Q: What does rVV10 give for the Ta<sub>Fe</sub> defect (next to 4 Fe and 4 Ge) in D03 Fe<sub>3</sub>Ge (sublattice concentration 1/24)?
A: The density of states within about 0.4 eV of the Fermi level is 0.898 states/eV per atom, the spin polarisation near the Fermi level is -12.57 %, the net spin moment of the cell is 42.31 μB and the largest spin moment on one atom is 2.518 μB.

Task: estimate the PBEsol result for Pd substituting for Rh in Ir2Rh (Immm) (1 in 9).
Answer: density of states within about 0.4 eV of the Fermi level 1.046 states/eV per atom

Q: What does PBEsol give for Sc substituting for Pt in Pt2B (P63/mmc) (1 in 16)?
A: The density of states within about 0.4 eV of the Fermi level is 0.401 states/eV per atom.

Q: What does HLE17 give for the Cr<sub>Mo</sub> defect (site 4 of 5) in TiNbMo<sub>5</sub> (Fmm2) (x_Cr = 10%)?
A: The density of states within about 0.4 eV of the Fermi level is 0.947 states/eV per atom.

Task: estimate the HSE12s result for La8P3NTe4 (R-3m).
Answer: density of states within about 0.4 eV of the Fermi level 0.329 states/eV per atom

Task: estimate the r²SCAN result for L12 MnNi<sub>3</sub> (remark: doubtful: the average over energy may be far from the value at the Fermi level itself, and can even change the other way).
Answer: density of states within about 0.4 eV of the Fermi level 0.647 states/eV per atom

Q: What does HSE06 give for ScPt<sub>3</sub>Ga<sub>3</sub> (R-3)?
A: The density of states within about 0.4 eV of the Fermi level is 0.222 states/eV per atom.

Q: What does BEEF-vdW give for Ti6AuGa5 (Immm)?
A: The density of states within about 0.4 eV of the Fermi level is 0.868 states/eV per atom.

Task: estimate the LDA result for the Vac<sub>Co</sub><sup>×</sup> defect (6-fold site) in FeCo<sub>2</sub> (R3m) (24-atom supercell).
Answer: density of states within about 0.4 eV of the Fermi level 1.230 states/eV per atom, spin polarisation near the Fermi level -38.63 %, net spin moment of the cell 42.38 μB and largest spin moment on one atom 2.701 μB

Task: estimate the r²SCAN result for the Sn<sub>In</sub> defect in Y<sub>3</sub>Co<sub>3</sub>In (Cmcm) (sublattice concentration 1/6).
Answer: density of states within about 0.4 eV of the Fermi level 0.844 states/eV per atom, spin polarisation near the Fermi level -27.96 %, net spin moment of the cell 13.45 μB and largest spin moment on one atom 1.350 μB

Q: What does HSE06 give for the H<sub>i</sub><sup>×</sup> defect in K<sub>2</sub>Mo<sub>3</sub>As<sub>3</sub> (P-6m2) (32-atom supercell)?
A: The density of states within about 0.4 eV of the Fermi level is 0.287 states/eV per atom.

Q: What does LDA give for Ca<sub>2</sub>IrAuIn<sub>4</sub> (Pm)?
A: The density of states within about 0.4 eV of the Fermi level is 0.449 states/eV per atom.

Task: estimate the MS2 result for ordered Ti<sub>2</sub>Ge<sub>0.5</sub>Si<sub>0.5</sub> (P4/mcc).
Answer: density of states within about 0.4 eV of the Fermi level 0.610 states/eV per atom

Q: What does r2SCAN+SOC give for In substituting for Au in Ba2AuAg3Sn4 (P-4m2) (1 in 4)?
A: The density of states within about 0.4 eV of the Fermi level is 0.435 states/eV per atom.

Task: estimate the HISS result for La<sub>2</sub>ScZn<sub>3</sub>Ga<sub>4</sub> (C222).
Answer: density of states within about 0.4 eV of the Fermi level 0.271 states/eV per atom

Task: estimate the HSE12s result for the In<sub>La</sub><sup>×</sup> defect (14-fold site) in La<sub>9</sub>In<sub>3</sub>C<sub>2</sub> (P-3m1) (28-atom supercell).
Answer: density of states within about 0.4 eV of the Fermi level 0.603 states/eV per atom

Q: What does MS1 give for Pd<sub>2</sub>Ag<sub>5</sub> (C2/m)?
A: The density of states within about 0.4 eV of the Fermi level is 0.289 states/eV per atom.

Task: estimate the r²SCAN result for Ge<sub>2</sub>C (I-4m2) (remark: doubtful: the average over energy may be far from the value at the Fermi level itself, and can even change the other way).
Answer: density of states within about 0.4 eV of the Fermi level 0.058 states/eV per atom

Task: estimate the LDA result for the Cd<sub>Cu</sub> defect in NaCu<sub>3</sub>V<sub>4</sub>O<sub>12</sub> (Im-3) (sublattice concentration 1/6) (remark: doubtful: the cells may differ in a second way, such as a distortion that only some of them made, so their differences needn't come from the stated change).
Answer: density of states within about 0.4 eV of the Fermi level 0.302 states/eV per atom

Task: estimate the OFR2 result for MgPd<sub>2</sub>Ga (P4/mmm).
Answer: density of states within about 0.4 eV of the Fermi level 0.400 states/eV per atom

Task: estimate the HSE06 result for the Sn<sub>Al</sub> defect in GaAl<sub>2</sub>C (P6<sub>3</sub>/mmc) (sublattice concentration 1/36).
Answer: density of states within about 0.4 eV of the Fermi level 0.138 states/eV per atom

Task: estimate the r2SCAN+D3(BJ)+SOC result for the Vac<sub>Mg</sub><sup>×</sup> defect in MgWPt<sub>2</sub> (P4/mmm) (32-atom supercell).
Answer: density of states within about 0.4 eV of the Fermi level 0.447 states/eV per atom

Q: What does TPSS give for the Al<sub>Fe</sub><sup>×</sup> defect in Fe<sub>2</sub>Al<sub>3</sub> (I4/mmm) (25-atom supercell)?
A: The density of states within about 0.4 eV of the Fermi level is 0.515 states/eV per atom, the net spin moment of the cell is 0.009 μB and the largest spin moment on one atom is 0.003 μB.

Q: What does GAM give for 4H-Ag (P6<sub>3</sub>/mmc)?
A: The density of states within about 0.4 eV of the Fermi level is 0.271 states/eV per atom.

Task: estimate the HISS result for the W<sub>Zr</sub> defect in ZrNi<sub>2</sub>Si<sub>2</sub> (I4/mmm) (sublattice concentration 1/5).
Answer: density of states within about 0.4 eV of the Fermi level 0.325 states/eV per atom

Q: What does HSE06 give for Zr<sub>6</sub>AgIn (Pm-3)?
A: The density of states within about 0.4 eV of the Fermi level is 0.730 states/eV per atom.

Task: estimate the HSE06 result for the Y<sub>Hf</sub> defect in ordered MgHf<sub>0.5</sub>Zr<sub>0.5</sub>Rh<sub>2</sub> (P4/mmm) (sublattice concentration 1/4).
Answer: density of states within about 0.4 eV of the Fermi level 0.182 states/eV per atom

Task: estimate the BEEF-vdW result for Zr3Ta4C7 (Cm).
Answer: density of states within about 0.4 eV of the Fermi level 0.277 states/eV per atom

Q: What does v2-sregTM give for Fe<sub>15</sub>GaGe<sub>4</sub> (P4/mmm)?
A: The density of states within about 0.4 eV of the Fermi level is 0.639 states/eV per atom, the spin polarisation near the Fermi level is -26.07 % and the largest spin moment on one atom is 2.386 μB.

Task: estimate the PBEsol result for a neutral Ti vacancy (13-fold site) in Ti2Ru (P4/mmm) (24-atom cell).
Answer: density of states within about 0.4 eV of the Fermi level 0.802 states/eV per atom

Q: What does HSE03 give for VRh<sub>3</sub> (P6<sub>3</sub>/mmc)?
A: The density of states within about 0.4 eV of the Fermi level is 0.565 states/eV per atom.

Q: What does PBEsol give for TaNb2W3C3 (P3m1)?
A: The density of states within about 0.4 eV of the Fermi level is 0.356 states/eV per atom.